Simulation summary

Calculations on a (010) slab of Mo3Nb2Ta (Amm2, no. 38) (4.8 Å thick film) with HSE yield a density of states within about 0.2 eV of the Fermi level of 0.533 states/eV per atom.

With TM, we obtain for CrO4Pd (Cmmm, no. 65) a density of states within about 0.2 eV of the Fermi level of 0.402 states/eV per atom, a spin polarisation near the Fermi level of 75.06 % and a largest spin moment on one atom of 1.917 μB.

With DFT-LDA, we obtain for OSc2Zr (P63/mmc, no. 194) a density of states within about 0.2 eV of the Fermi level of 0.811 states/eV per atom.

With r²SCAN, we obtain for a (010) film of PdTi (ca. 11 Å thick, in the ordered crystal's own setting, outermost Pd sites occupied by Au) a density of states within about 0.2 eV of the Fermi level of 1.180 states/eV per atom.

With r²SCAN, we obtain for Na2NiO2Rb (I4/mmm, no. 139) (remark: doubtful: the run may have ended in a false, metastable or unconverged electronic or spin state) a density of states within about 0.2 eV of the Fermi level of 0.814 states/eV per atom and a spin polarisation near the Fermi level of -100 %.

Calculations on a (001) slab of Au6CrPd2 (C2/m, no. 12) (18.2 Å thick film) with TM (remark: not the ground state) yield a density of states within about 0.2 eV of the Fermi level of 0.506 states/eV per atom, a spin polarisation near the Fermi level of 33.45 % and a largest spin moment on one atom of 3.550 μB.

Calculations on GaHf5Mn4 (P4/mmm, no. 123) with HSE yield a density of states within about 0.2 eV of the Fermi level of 0.424 states/eV per atom, a spin polarisation near the Fermi level of -27.74 % and a largest spin moment on one atom of 4.091 μB.

With HSE, we obtain for FeMgSc2 (P4/mmm, no. 123) a density of states within about 0.2 eV of the Fermi level of 0.159 states/eV per atom.

With HSE, we obtain for the (010) surface of La2Sb (Pnma) (10.1 Å film) a density of states within about 0.2 eV of the Fermi level of 0.906 states/eV per atom.

Calculations on a (311) slab of Rh3Ru (Pm-3m, no. 221) (9.1 Å thick film) with r2SCAN+SOC yield a density of states within about 0.2 eV of the Fermi level of 1.474 states/eV per atom.

Calculations on a (110) slab of NiZn13 (C2/m, no. 12) (12.0 Å thick film) with r²SCAN yield a density of states within about 0.2 eV of the Fermi level of 0.254 states/eV per atom.

Calculations on AuCuIn (I4/mmm, no. 139) with r2SCAN+SOC yield a density of states within about 0.2 eV of the Fermi level of 0.311 states/eV per atom.

Calculations on a sheet of CSe2TaV (P3m1, no. 156) (layer number N = 1) with HSE06+D3(BJ) yield a density of states within about 0.2 eV of the Fermi level of 0.172 states/eV per atom.

Calculations on a (110) slab of MoPdTi2 (Fm-3m, no. 225) (11.0 Å thick film) with r²SCAN yield a density of states within about 0.2 eV of the Fermi level of 0.714 states/eV per atom.

With DFT-LDA, we obtain for the (010) surface of Y6BiSe5 (C2/m) (12.3 Å film) a density of states within about 0.2 eV of the Fermi level of 0.494 states/eV per atom.

Calculations on a (010) slab of GaNi4Ta (C2/m, no. 12) (15.5 Å thick film) with HSE yield a density of states within about 0.2 eV of the Fermi level of 0.411 states/eV per atom.

Calculations on a (110) slab of Co5Mn (P4/mmm, no. 123) (6.9 Å thick film) with r²SCAN (remark: doubtful) yield a density of states within about 0.2 eV of the Fermi level of 0.665 states/eV per atom.

With r²SCAN, we obtain for a (100) slab of MgPd2Pt5 (I4/mmm, no. 139) (5.8 Å thick film) a density of states within about 0.2 eV of the Fermi level of 1.308 states/eV per atom.

Calculations on a (100) slab of HfSnZr (Pnma, no. 62) (11.7 Å thick film) with optB88-vdW yield a density of states within about 0.2 eV of the Fermi level of 1.113 states/eV per atom.

Calculations on a (0001) slab of Ni3Sn-type Pt3U (7.4 Å thick film) with r²SCAN (remark: doubtful: the cell isn't fully relaxed) yield a density of states within about 0.2 eV of the Fermi level of 0.679 states/eV per atom, a spin polarisation near the Fermi level of 79.16 % and a largest spin moment on one atom of 2.072 μB.

Calculations on the (100) surface of Fe4Pt2Pd3 (C2/m) (16.0 Å film) with HSE yield a density of states within about 0.2 eV of the Fermi level of 0.335 states/eV per atom and a largest spin moment on one atom of 3.594 μB.

Calculations on a (10-10) slab of Ag2CaIn (P63/mmc, no. 194) (4.1 Å thick film) with SOGGA (remark: doubtful) yield a density of states within about 0.2 eV of the Fermi level of 0.479 states/eV per atom.

Calculations on the (11-20) surface of MgV4AlC2 (P-6m2) (7.3 Å film) with GGA-PBEsol yield a density of states within about 0.2 eV of the Fermi level of 0.840 states/eV per atom.

Calculations on a (101) slab of CuAu-type IrNb (6.9 Å thick film) with HSE (remark: doubtful: the cells may differ in a second way, such as a distortion that only some of them made, so their differences needn't come from the stated change) yield a density of states within about 0.2 eV of the Fermi level of 0.676 states/eV per atom.

Calculations on a (110) slab of Cu2GaY2 (Cmmm, no. 65) (3.9 Å thick film) with HSE yield a density of states within about 0.2 eV of the Fermi level of 0.464 states/eV per atom.

With AM05, we obtain for InNbTi2 (Cmcm, no. 63) a density of states within about 0.2 eV of the Fermi level of 1.012 states/eV per atom.

With GAM, we obtain for a (10-10) film of PtAg5 (about 13 Å thick ({11-20} on the underlying hexagonal axes), with Hg for the outermost Ag) a density of states within about 0.2 eV of the Fermi level of 0.303 states/eV per atom.

With WC, we obtain for a (001) slab of AgSr8 (I4/mmm, no. 139) (8.8 Å thick film) (remark: doubtful) a density of states within about 0.2 eV of the Fermi level of 0.737 states/eV per atom.

Calculations on ScTeY (P4/nmm, no. 129) with GGA-PBEsol yield a density of states within about 0.2 eV of the Fermi level of 0.913 states/eV per atom, a shear modulus (Hill average) of 37.27 GPa, a Young's modulus (Hill average) of 95.95 GPa, an elastic constant C11 of 103.6 GPa, an elastic constant C12 of 68.57 GPa and an elastic constant C13 of 51.48 GPa.

Calculations on a (100) slab of LaP2PdRh (P4/nmm, no. 129) (8.4 Å thick film) with DFT-LDA yield a density of states within about 0.2 eV of the Fermi level of 0.603 states/eV per atom.

With HSE, we obtain for InSr4Zn (P4/mmm, no. 123) a density of states within about 0.2 eV of the Fermi level of 0.715 states/eV per atom.

Calculations on a sheet of NiSTe (P3m1, no. 156) (4-layer-thick film) with MGGAC yield a density of states within about 0.2 eV of the Fermi level of 0.408 states/eV per atom.